Computed values

r2SCAN+rVV10 run on monoclinic RbAsSe₂ (No. 15) finished: formation enthalpy = -0.72 eV per atom
r²SCAN run on V6PdGa (Pm-3) finished: elastic stiffness C11 = 307 GPa, elastic stiffness C12 = 81.6 GPa, elastic stiffness C44 = 69.5 GPa
r²SCAN run on tetragonal Ba₂Ag₃ZnAl₄ (No. 115) finished: absorption cross section per particle volume (C_abs/V) for a small sphere immersed in water, 400 to 700 nm = 26 μm²/μm³, absorption cross section per particle volume (C_abs/V) for a small sphere immersed in water, 700 to 1350 nm = 5.0 μm²/μm³
r2SCAN+rVV10 shifted to the HSE06 gap run on orthorhombic BaAl₂Te₂Se₂ (No. 66) finished: static refractive index n(0) = 2.36, ε∞ = 5.59, refractive index at 589 nm = 2.50, optical birefringence (λ → ∞) = 0.178, Δn(589 nm) = 0.225, Abbe number Vd = 14
r²SCAN run on orthorhombic Sc₂PdSe (No. 63) finished: interband ε2 at 0.5 eV = 48, interband ε2 at 0.75 eV = 20, interband ε2 at 1 eV = 14, interband ε2 at 1.25 eV = 12, interband ε2 at 1.5 eV = 11, interband ε2 at 2 eV = 9.2
r2SCAN+U+rVV10 shifted to the HSE06 gap run on monoclinic ordered Zr₀.₅Ti₀.₅I₃ (No. 12) finished: static refractive index n(0) = 2.47, ε∞ = 6.09, refractive index at 589 nm = 2.11, optical birefringence (λ → ∞) = 0.492, Δn(589 nm) = 1.272, direct absorption onset at α = 1 μm⁻¹ = 1.50 eV
r²SCAN run on monoclinic Ba₂Ca₃Ag₂ (No. 12) finished: g(EF) = 0.74 per eV per atom
r²SCAN run on orthorhombic strontium dihydride finished: ratio of bulk modulus to shear modulus = 1.48, longitudinal sound velocity vL = 4.73 km s⁻¹, transverse sound velocity = 2.82 km s⁻¹, average sound speed v_avg = 3.12 km s⁻¹, Debye temperature θD = 378 K, κ_min = 0.96 W m-1 K-1
r²SCAN run on monoclinic Sr₂Au₆ZnAl (No. 12) finished: reflectance (λ = 450 nm) = 62 %, reflectance (λ = 550 nm) = 62 %, reflectance (λ = 633 nm) = 65 %, reflectance (λ = 650 nm) = 66 %
r²SCAN run on orthorhombic Ti₆O (No. 65) finished: shear modulus = 88.5 GPa, Young's modulus E = 218 GPa, Poisson's coefficient ν = 0.23, mass per unit volume = 4.81 g/cc, bulk modulus = 133 GPa, universal anisotropy index (5G_V/GR + KV/KR − 6) = 0.14
r²SCAN run on orthorhombic Y₂Zn₂Al₃ (No. 63) finished: resistivity–mean free path product along the worst axis = 42.9 ×10⁻¹⁶ Ω m²
r²SCAN run on tetragonal CsSbClF₃ (No. 121) finished: Vzz at the Sb nucleus = -33.1 ×10²¹ V/m², asymmetry parameter of the electric field gradient at Sb = 0.01, modulus of the antimony nuclear quadrupole coupling e²Qq/h = 434 MHz, highest-frequency Sb NQR line = 130 MHz, Vzz at the Cl nucleus = 9.09 ×10²¹ V/m², asymmetry parameter of the electric field gradient at Cl = 0.08